When an ordered monolayer of the sulfonic acid C18H38O3S (R-SO3H → RSO3* + H*, R = octadecyl, H* on a surface anion) on bare tetragonal SrTiO3(001), TiO2-ended is calculated with r2SCAN+rVV10 on rev-vdW-DF2 geometries (remark: this kind of calculation missed its lab check), the packing density with the lowest energy per molecule among 2.2, 3.3 and 4.95 is 3.30 molecules/nm².